Computed values

- Ba3ScNb2O9 (P-3m1), neutral Ba vacancy (site 2 of 2), 45-atom cell, from the pure elements: r2SCAN+SOC defect formation enthalpy ΔHf 3.17 eV
- AuIn4Sb (R-3m), (11-20) surface, 4.6 Å film: PBEsol specific surface energy 0.52 J m⁻²
- La2Zn5Sn (P21/m, #11), Y_La center (15-fold site), 1 in 8: r²SCAN density of states N(E) averaged over approximately EF ± 0.4 eV 0.422 states/eV per atom
- TaWCo3Ni3 (Amm2, #38): r2SCAN+rVV10 density of states N(E) averaged over approximately EF ± 0.4 eV 0.673 states/eV per atom
- Ta3CrC4 (P4/mmm), Mo substituting for Cr, 1 in 4: PBEsol lattice constant a 3.109 Å, c-axis lattice parameter 8.737 Å, average bond length at the dopant site (6 nearest neighbors) 2.218 Å, relative change in volume per atom 0.601 %
- Ca2Pt4Ga3Al (P-4m2, #115): r²SCAN lattice constant a 4.112 Å, c-axis lattice parameter 10.94 Å
- A15 Mo3Ge, Sr_Mo center, 1 in 24: PBEsol density of states N(E) averaged over approximately EF ± 0.4 eV 0.514 states/eV per atom
- Zn5Se2Te3 (Imm2, #44): r²SCAN formation energy -0.66 eV atom⁻¹
- HgGeF6 (R-3, #148), S_F center, 1 in 24: HSE06 computed largest spacing between adjacent energy levels near the Fermi level 2.751 eV, computed energy gap between occupied and unoccupied states 2.751 eV, total magnetic moment per cell 1 μB, maximum local spin moment 0.689 μB
- Zr3InN2 (P63/mmc, #194), neutral V_N center, 36-atom cell, from the pure elements: r2SCAN+D3(BJ)-ATM defect formation enthalpy ΔHf 3.94 eV
- silicon dioxide (SiO2) (P6322, #182), Re_Si center, 25% Re: TASK total magnetic moment per cell 1.002 μB
- Hf3Co2Si2Ge (Cmc21): SevenNet-0 (machine-learned potential) incompressibility 166 GPa
- CrPtPd6 (P4/mmm, #123), neutral V_Pd center (site 2 of 2), 32-atom cell: PBEsol density of states N(E) averaged over approximately EF ± 0.4 eV 1.323 states/eV per atom, degree of spin polarisation around EF 30.49 %, maximum local spin moment 2.798 μB
- (10-10) Sr2PtIn6 surface (P-3m1, #164), 22.8 Å film: HSEsol workfunction 3.17 eV
- Cs2SiS3 (C2/m, #12), neutral S_Si center, 36-atom cell, from the pure elements: r²SCAN defect formation enthalpy ΔHf 4.08 eV
- B4PAsSb2 (Pmm2, #25): r²SCAN lattice constant a 3.500 Å, b-axis lattice constant 3.501 Å, c-axis lattice parameter 9.960 Å
- Sr2Zn3Ga4Ge (P-4m2, #115), neutral Ge_Ga center (site 3 of 3), 30-atom cell, from the pure elements: r2SCAN+D3(BJ) defect formation enthalpy ΔHf 0.16 eV
- SrPt3Al2 (P6/mmm): PBEsol density of states N(E) averaged over approximately EF ± 0.4 eV 0.315 states/eV per atom
- MgZrPtPd (F-43m, #216), neutral Pd_Zr center, 32-atom cell: PBEsol density of states N(E) averaged over approximately EF ± 0.4 eV 0.569 states/eV per atom
- (010) ScTaCo2Bi2 surface (Pmn21, #31), 8.6 Å film: SG4 ionization potential (IP) 4.08 eV
- Sr2HfPbO6 (P21/c, #14): SevenNet-0+D3(BJ) (machine-learned potential) volume 14.3 Å³ per atom
- Fe6SiGe2 (P31m, #157), neutral V_Fe center (4-fold site), 27-atom cell, from the pure elements: r²SCAN defect formation enthalpy ΔHf 0.74 eV
- La14YAl (P4/mmm, #123), neutral V_La center (site 4 of 5), 32-atom cell, from the pure elements: r²SCAN defect formation enthalpy ΔHf 1.45 eV
- MgAuSb, (110)-oriented film, about 11 Å thick (on the ordered crystal's own axes), with Zn for the outermost Mg: r²SCAN workfunction 4.39 eV